{"formula": "ScTaO4", "sg": "P-4m2", "case": "at 5 GPa", "xc": "LDA", "direction-averaged hole mass mh (harmonic mean) [m₀]": 1.131}
{"formula": "ordered Zn0.5Cd0.5Sc2Se4", "sg": "C2", "xc": "PBE", "remark": "doubtful", "direction-averaged hole mass mh (harmonic mean) [m₀]": 2.689}
{"formula": "Au5HI4", "sg": "I4/mmm", "xc": "r2SCAN+D3(BJ)", "direction-averaged hole mass mh (harmonic mean) [m₀]": 0.361}
{"formula": "MgGeO2", "sg": "P4mm", "case": "at 1.5 GPa", "xc": "GLLB-SC", "direction-averaged hole mass mh (harmonic mean) [m₀]": 1.747}
{"formula": "ordered Mg0.5Zn0.5Se", "sg": "P3m1", "xc": "LDA", "direction-averaged hole mass mh (harmonic mean) [m₀]": 0.393}
{"formula": "BiSeI", "sg": "Pnma", "case": "-0.8% axial strain in the [010] direction", "xc": "PBE+D3(BJ)", "remark": "doubtful", "direction-averaged hole mass mh (harmonic mean) [m₀]": 0.585}
{"formula": "HfSi2N4", "sg": "Pm", "case": "at 10 GPa", "xc": "PBEsol", "direction-averaged hole mass mh (harmonic mean) [m₀]": 1.452}
{"formula": "ordered MgSi0.5Ge0.5O3", "sg": "Cm", "xc": "mBJ", "direction-averaged hole mass mh (harmonic mean) [m₀]": 3.617}
{"formula": "Hf3N2O3", "sg": "Cmcm", "case": "uniaxial [001] strain of +2.25%, laterally clamped", "xc": "PBE", "direction-averaged hole mass mh (harmonic mean) [m₀]": 0.939, "strain energy [meV/atom]": 6.325, "σ (uniaxial, tension positive) [GPa]": 6.521}
{"formula": "LuScTa2O8", "sg": "P2", "case": "+2.25% axial strain in the [001] direction", "xc": "PBE", "remark": "doubtful", "direction-averaged hole mass mh (harmonic mean) [m₀]": 2.485}
{"formula": "ordered ZnS0.625Se0.375", "sg": "P3m1", "xc": "PBEsol", "direction-averaged hole mass mh (harmonic mean) [m₀]": 0.390}
{"formula": "Ba2BiTaO6", "sg": "Fm-3m", "xc": "PBE", "direction-averaged hole mass mh (harmonic mean) [m₀]": 0.352}